DFT results

PBE0-D3(BJ)//ωB97X-D3(BJ) gives gaseous Sn(allyl)⁻ (triplet, rearranged, anion of: (allyl)tin) an electronic energy of the singlet state with respect to the triplet state of 0.28 eV.
r2SCAN+rVV10 predicts that Ce-substituted ZrO2 with the tetragonal P42/nmc structure and an Ce cation fraction of 12.5% (film constrained in plane to the (111) net of the polar phase, biaxially strained by -2%, own lowest-energy orientation, alloy modeled by one Zr28Ce4O64 SQS) has a mean Born charge of cerium of 5.44 e, a mean Born charge of zirconium of 5.50 e and a mean Born charge of oxygen of -2.75 e.
HSE06 on r2SCAN geometries gives bulk Si (Fd-3m) containing Bi_Si defects at a site fraction of 1.56% (7.7×10²⁰ cm⁻³) (neutral dopants on a regular lattice, r2SCAN cell of the dopant-free crystal, SOC off) (remark: this method missed its lab check) an optical effective mass of the undoped host in the rigid-band approximation at the same electron concentration of 0.353 m_0 and an unscreened ħω_p (undoped host, rigid bands, same electron concentration) of 1.74 eV.
r2SCAN with semicore states gives a Zn atom (bonded to 4 O at 1.97 to 2.00 Å) in amorphous InGaZnO_x (In/Ga/Zn molar ratio 1/1/4) (melt-quench model no. 4, without defects) (remark: such values missed their lab check; a learned potential made the glass) a zinc-67 quadrupolar coupling C_Q of 23.1 MHz.
PBEsol ΔSCF on HSE06 geometries predicts that a Si atom (bonded to 4 Si at 2.34 to 2.35 Å; 2.6 Å from the defect's centre; 6.5 Å into the Si0.75Ge0.25 from the interface) at interstitial H (charge -1; 8.5 Å into the Si0.75Ge0.25 from the interface) in a stack of SiO2 on Si0.75Ge0.25(110) biaxially strained to the Si lattice constant (remark: atoms' shifts narrowly missed their lab check; one small model of the interface; the frozen core made Si's shifts 12% too large in test molecules) has a Si 2p binding energy shift referenced to the average in the interior of defect-free Si0.75Ge0.25 of -0.49 eV, a Si 2p ΔBE (initial-state part, ref. mean BE inside Si0.75Ge0.25 without the defect) of -0.50 eV and a final-state contribution to the Si 2p binding-energy shift relative to the mean line inside defect-free Si0.75Ge0.25 of 0.01 eV.
PBEsol on r2SCAN+rVV10 geometries gives P_N at the 180° (21-30) domain wall in wurtzite AlN (IDB*-type boundary kinked every 2½ cells, advancing by displacement of its kinks, defect in the 0 charge state, 82 Å² of wall per defect) (remark: not checked against measurements) an energy difference between the two domains (absolute value) of 0.000 eV.
DD-RSH-CAM predicts that a substitutional lanthanum impurity (LaC) in diamond (carbon) (remark: this method missed its lab check) has a lowest thermodynamically stable charge state of -1 e.
DFT (r2SCAN) predicts that the vacancy–phosphorus complex (VSi–PC) in 4H-silicon carbide (on the hexagonal site of Si and the quasi-cubic site of C, magnetic moment 0 μB at charge -1 and 1 μB at charge -2, metastable configuration at charge -2) (remark: the same atoms are lower as another defect; such barriers missed their lab check, and real ones can be far lower) has a classical barrier to electron trapping by the defect in charge state -1, from configuration-coordinate curves of 0.00 eV, an electron capture barrier from Marcus theory (initial charge state -1) of 0.00 eV and a nonradiative hole capture barrier in the Marcus approximation, charge state -2 before capture of 1.65 eV.
scalar-relativistic Hartree-Fock gives an isolated pair of neutral Sn and Au atoms (lowest electronic state found, relative to the separate atoms) (remark: not checked against measurements) a V(r = 0.4 Å) of 8590.3 eV, a V(r = 0.45 Å) of 5991.4 eV, a V(r = 0.5 Å) of 4326.3 eV, a V(r = 0.6 Å) of 2421.0 eV, a V(r = 0.7 Å) of 1402.1 eV and a V(r = 0.8 Å) of 834.5 eV.
r2SCAN+rVV10 predicts that wurtzite Al0.75Sc0.25N with Y on 16.7% of the cation sites ((0001) film at +2% biaxial strain, one quasi-random Al28Sc12Y8N48 cell, uniform polarization reversal through the layered hexagonal structure) has a spontaneous polarization P_s (half the switched charge along c) of 85.9 μC cm⁻², a mean anion travel with respect to the cation sublattice of 0.861 Å and an effective anion charge averaged over the switching path of -3.10 e.
rev-vdW-DF2 gives Ta_Pd in the outermost atomic layer of Pd(111) a h_Ta above the clean-surface top atomic plane of -0.22 Å, an off-centre displacement of the tantalum atom of 0.22 Å, a shortest Ta–Pd distance of 2.57 Å, a Bader net atomic charge Q(Ta) of 1.48 e and a maximum host-atom displacement of 0.08 Å.
transition-state theory on rev-vdW-DF2//r2SCAN+rVV10 gives the reaction O-H* + HfCp2Cl2 → O-Hf(C5H5)2Cl* + HCl (HfCp2Cl2 = dichlorobis(cyclopentadienyl)hafnium) at a full inhibitor layer of bis(dimethylamino)dimethylsilane (bound by SiMe2(NMe2)2 + H* → SiC4H12N* + C2H7N; 1.7 per nm²), less one molecule per cell, on amorphous HfO2 with 6.7 OH per nm² (1.19 nm² cell, gas at 10 Pa) (remark: not checked against measurements; from a constrained structure, not a true saddle; one patch of a glass that a learned potential made; with estimated vibrations) an activation energy for reaction out of the adsorbed state from the Arrhenius equation at 250 °C of 1.43 eV, a log10 of the first-order rate constant for reaction of the adsorbed species, in s⁻¹, at 250 °C of -0.3 and a base-10 logarithm of the reactive sticking coefficient, 250 °C of -7.7.
r2SCAN+rVV10 gives rs-Ga0.75Sc0.25N with 4.17 cation% Y (no applied stress, one SQS realization with cell contents Ga34Sc12Y2N48) a N effective coordination number of 5.9 and an average length of bonds to N of 2.154 Å.
r2SCAN-D4//ωB97X-D3(BJ) predicts that the gas-phase dissociation BCl2(SMe) → BCl2 + SMe (remark: not checked against measurements) has a bond dissociation energy D_0 of 4.22 eV.
harmonic transition-state theory on r2SCAN+rVV10//rev-vdW-DF2 gives *SiH4 → *SiH3 + *H on (CH3)3CN*-precovered Mo(110), 2.9 (CH3)3CN* nm⁻² (supercell area of 1.75 nm²) (remark: the same calculation in rev-vdW-DF2 missed its lab check on clean surfaces' barriers; it may split as it lands) a log10 of the forward rate constant in s⁻¹ at 200 °C of 11.3, a log10 of the forward rate constant in s⁻¹ at 300 °C of 11.6 and a log10 of the forward rate constant in s⁻¹ at 400 °C of 11.8.
r2SCAN-D4//PBE0-D3(BJ) predicts that the gas-phase reaction Rh(C5Me5)(CO)2 → Rh(C5Me5)(CO) + CO (remark: not checked against measurements; the program warned about an electronic state; a ground state's spin is unsure) has a bond-breaking enthalpy at 298 K of 247.2 kJ/mol.
ωB97M-V//ωB97X-D3(BJ) gives gaseous AsHEt (name: ethylhydridoarsenic) an adiabatic ionization potential of 7.87 eV.
ωB97M-V//ωB97X-D3(BJ) predicts that gaseous TaH⁺ (quartet, cation of: tantalum monohydride) (remark: the doublet is spin-contaminated, so the true gap may differ much) has an electronic energy of the S = 1/2 state relative to the S = 3/2 state of 0.32 eV.
rev-vdW-DF2 predicts that Pt(MeCp)Me3 adsorbed on bare W(110) (undissociated, 0.88 molecules/nm²) (remark: the same calculation in r2SCAN+rVV10 missed its lab check; partly dissociated, with a bond stretched by over 18%; at best metastable, as a reacted form is lower in r2SCAN+rVV10) has an adsorption energy (negative if bound) of -2.30 eV.
DFT (r2SCAN) predicts that rock salt AlN with Lu on 8.33% of the cation sites (stress-free, one quasi-random Al44Lu4N48 cell) (remark: the same calculation in HSE06 missed its lab check) has a calculated bandgap (counting any defect levels) of 3.59 eV.
RPBE predicts that the migration of a substitutional Hf impurity atom into a neighboring V_Ta in Ta (tantalum) (space group Im-3m, cubic) (d = 2.86 Å, Δ(x, y, z) = (0.5, 0.5, 0.5) in fractional coordinates) (remark: not checked against measurements) has an activation barrier for the jump of 0.51 eV.
CCSD(T)//ωB97X-D3(BJ) predicts that the gas-phase ion-pair formation e⁻ + HfMe3 → HfMe2⁺ + CH3⁻ + e⁻ (remark: not checked against measurements) has a thermochemical reaction threshold ΔE(0 K) of 9.47 eV.
HSE06 on r2SCAN geometries (VASP) gives Se on Sb's site at the intrinsic stacking fault on (111) in InSb (space group F-43m) (charge +1) (remark: not checked against measurements; uncertain by about 0.005 eV from the potential step across the fault) a dopant segregation energy at the site closest to the fault plane, taken from the side of the polar fault with the lower dopant energy, negative values meaning segregation is favored of -0.016 eV.
harmonic transition-state theory on rev-vdW-DF2 gives the reaction Ir(PF3)4* → Ir(PF3)3* + PF3* on Al/Ir-terminated IrAl(110) (remark: this method missed its lab check on barriers; the saddle is mainly another motion than the bond's breaking) a log10 of the forward rate constant in s⁻¹ at 200 °C of 11.2, a log10 of the forward rate constant in s⁻¹ at 300 °C of 11.4, a log10 of the forward rate constant in s⁻¹ at 400 °C of 11.5 and a base-10 logarithm of the per-site reverse rate constant in s⁻¹ at 300 °C and unit coverages of -8.6.
rev-vdW-DF2 gives B in place of one Si atom in the top plane of the Ru/Si-terminated CsCl-type RuSi(110) surface a h_B above the clean-surface top atomic plane of -0.46 Å, an off-centre displacement of the boron atom of 0.48 Å, a shortest B–Ru distance of 2.27 Å, a shortest B–Si distance of 2.63 Å, a Bader net atomic charge Q(B) of -0.06 e and a maximum host-atom displacement of 0.20 Å.
PW6B95-D3(BJ)//ωB97X-D3(BJ) gives the gas-phase silylation reaction Ti(N(CH3)2)4 + SiH4 → Ti(N(CH3)2)3(SiH3) + HN(CH3)2 (remark: not checked against measurements) a molar reaction enthalpy Δ_rH at T = 298 K of 72.4 kJ/mol.
LC-ωPBE-D3(BJ)/SMD//B3LYP-D4 gives the cleavage of the Ga–N bond by HF in water for the GaCl2(H2O)-NH2 cluster model of GaN (plus 3 explicit H2O, etchant conc. 1 M, route beginning with attachment of the incoming group to the metal) (remark: this method missed its lab check; includes the metal's uptake of water; the metal may hold too few waters) a Gibbs energy change ΔG for forming the prereaction complex from the separated reactants at 25 °C of 14.0 kJ/mol, a ΔG‡(TS1) vs. separated reactants (Ga–F formation + H transfer, 25 °C) of 40.6 kJ/mol, a ΔG(INT) relative to isolated reactants (bond unbroken, new metal-bound group other than H₂O, T = 25 °C) of 3.2 kJ/mol, a G(TS2) − G(separated reactants) for Ga–N bond breaking with H transfer at 25 °C of 55.0 kJ/mol and a G(product complex) − G(separated reactants) at 25 °C of -5.5 kJ/mol.
r2SCAN + transition-state theory predicts that O-vacancy defect in a-In-Ga-Zn-O of metal composition In:Ga:Zn = 2:1:2 (atomic) (161-atom supercell, sample 3) (remark: a learned potential made the glass; not checked against measurements) has a log₁₀(D / cm² s⁻¹) in charge state +2 at 100 °C of -19.9, a log₁₀(D / cm² s⁻¹) in charge state +2 at 200 °C of -16.2, a log₁₀(D / cm² s⁻¹) in charge state +2 at 300 °C of -13.7 and a log₁₀(D / cm² s⁻¹) in charge state +2 at 400 °C of -12.1.
CCSD(T)//ωB97X-D3(BJ) predicts that the gas-phase ion-pair formation e⁻ + CrO2F → CrOF⁺ + O⁻ + e⁻ (remark: not checked against measurements; some of this molecule's thresholds have a large triples correction; spin-contaminated) has a thermochemical reaction threshold ΔE(0 K) of 12.72 eV.
binary-encounter-Bethe (BEB) theory on Hartree-Fock orbitals with an ωB97M-V threshold gives gaseous TiFCl2 (name: dichlorofluorotitanium) (remark: not checked against measurements; Hartree-Fock's electronic state may differ from DFT's) a total EI cross section (70 eV) of 10.2 Å², a total EI cross section (100 eV) of 10.0 Å², a total EI cross section (200 eV) of 8.15 Å², a total EI cross section (500 eV) of 4.90 Å² and a total EI cross section (1000 eV) of 3.00 Å².
ωB97X-D3(BJ) predicts that an intermediate of the gas-phase protolysis Pt(MeCp)(CH3)3 + HI → Pt(MeCp)(CH3)2I + CH4 (singlet, whose only reacting bonds are the old Pt-C and the new H-C) has a Pt–C separation for the bond that undergoes scission in the reaction of 2.51 Å, a MBO(Pt–C) for the bond broken during the reaction of 0.36, a H–I separation for the bond that undergoes scission in the reaction of 2.76 Å, a MBO(H–I) for the bond broken during the reaction of 0.13, a platinum–iodine distance for the bond that the reaction forms of 3.85 Å and a Pt–I Mayer BO (bond made in the reaction) of 0.15.
rev-vdW-DF2 predicts that Sn-substitutional C in freestanding ML 1T-SnS2 (remark: not checked against measurements) has a formation energy when neutral (from graphite and α-Sn) of 4.18 eV.